| formula | system | method | remark | result |
|---|---|---|---|---|
| a 4-atom Zn cluster on Rh(111) | lowest flat-lying form | GGA-PBEsol | - | shortest Zn-Zn distance within the cluster 2.65 Å; shortest distance to a surface Rh atom 2.48 Å; net Bader charge on the cluster 0.98 e; net Hirshfeld spin moment on the cluster 0.0 μB; adhesion energy against the free cluster frozen in this shape (positive if bound) 7.64 eV |
| Q³ α-cristobalite SiO₂(101) surface (4.9 SiOH nm⁻²) | band of the antisymmetric Si-C stretch of CH3 bonded to Si (mixed with the motion of the slab's own bonds; rock of CH3 bonded to Si; 2 modes per cell) at the reacting site before the step O-SiMe3* + ZrCl4 → O-ZrCl3* + SiMe3Cl (earlier: SiMe3(NMe2) binds at O-H and loses NMe2 as HNMe2), 1.6 nm² surface cell | r2SCAN+rVV10 | not checked against measurements; less sure, as it couples to atoms that were held | infrared intensity (per cell, field normal to the surface) 0.4 km/mol |